Computed values

We ran HSE on KF in Fm-3m (at 5 GPa) and found that its calculated bandgap energy is 9.1 eV. Measurements on KF (rocksalt, Fm-3m) at ambient pressure find a band gap of 10.7 eV.
We ran AM05 on TaPt2Al in P4/mmm and found that its calculated bandgap energy is 0.0 eV.
When ordered Zn$_{0.5}$Cd$_{0.5}$Se$_{0.5}$Te$_{0.5}$ in Pmm2, #25 is calculated with GW (G0W0@PBE), the calculated bandgap energy is 1.3 eV.
We ran GW (G0W0@PBE) on MgO (magnesium monoxide) in Fm$\bar{3}$m, #225 (+1.6% uniaxial strain along [001]) and found that its calculated bandgap energy is 7.1 eV. In the lab, unstrained MgO (Fm-3m) shows a band gap of 7.7 eV (direct, optical).
We ran revPBE on rock-salt ZrC in Fm-3m (+3.38% shear strain between [110] and [001]) and found that its calculated bandgap energy is 0.0 eV.
We ran HSE06@PBE on GaAlBP3 in P3m1 and found that its calculated bandgap energy is 1.6 eV.
We ran GW (G0W0@PBE) on rock-salt magnesium monosulfide in Fm$\bar{3}$m, #225 (+2% biaxial strain in the (001) plane, other dimensions held) and found that its calculated bandgap energy is 4.1 eV.
We ran r²SCAN on α-germanium(II) telluride in R3m, #160 (+2.4% biaxial strain in the (0001) plane, other dimensions held) and found that its calculated bandgap energy is 0.7 eV. As measured, unstrained GeTe (R3m) has an optical gap of 0.5 eV.
We ran PBE+D3(BJ) on gray tin (elemental tin) (at 2 GPa) and found that its calculated bandgap energy is 0.0 eV. When Sn (α, Fd-3m) at ambient pressure is measured, the band gap is 0.0 eV (0 K).
When B$_{2}$AsSb in R3m, #160 (+4.5% biaxial strain in the (11-20) plane, other dimensions held) is calculated with r²SCAN, the calculated bandgap energy is 0.6 eV.
We ran PBE0@PBE on Cs2AgYCl6 in Fm-3m (on the lattice of Cs2AgSbCl6) and found that its calculated bandgap energy is 6.2 eV.
We ran HSE06@PBE on LiBaF$_{3}$ (barium lithium fluoride) in Pm$\bar{3}$m, #221 (+3% uniaxial strain along [001]) and found that its calculated bandgap energy is 8.7 eV. In experiments on unstrained LiBaF3 (Pm-3m), the band gap is 9.8 eV.